{"compound": "tetragonal SnTi2V", "space_group": "P4/mmm, tetragonal", "method": "r2SCAN meta-GGA", "E_form [eV per atom]": -0.25}
{"compound": "rhombohedral Ag9Ca2La", "space_group": "R-3m, rhombohedral", "method": "r2SCAN meta-GGA", "number of electrons in occupied 5d states per La atom": 2.3, "band center ε_5d − E_F of occupied La states [eV]": -2.16, "number of electrons in occupied 4f states per La atom": 0.1, "band center ε_4f − E_F of occupied La states [eV]": -2.15, "number of electrons in occupied 4d states per Ag atom": 9.9, "band center ε_4d − E_F of occupied Ag states [eV]": -5.00}